Calculated properties

Calculations on a Re substitutional on Al in ordered Ga0.75Al0.25P (P-43m, no. 215) (alloy with ordered site occupancies) with r²SCAN yield a nearest-neighbour Re–P distance, charge state +2 of 2.31 Å, an off-center displacement of Re (charge state +2) of 0.01 Å, a nearest-neighbour Re–P distance, charge state +1 of 2.31 Å, an off-center displacement of Re (charge state +1) of 0.01 Å, a nearest-neighbour Re–P distance, charge state 0 of 2.30 Å and an off-center displacement of Re (charge state 0) of 0.01 Å.
With DD-RSH-CAM, we obtain for Re on Al's site in GaAl3P4 (P-43m) (an ordered alloy) a nearest-neighbour Re–P distance, charge state -1 of 2.30 Å and an off-center displacement of Re (charge state -1) of 0.07 Å.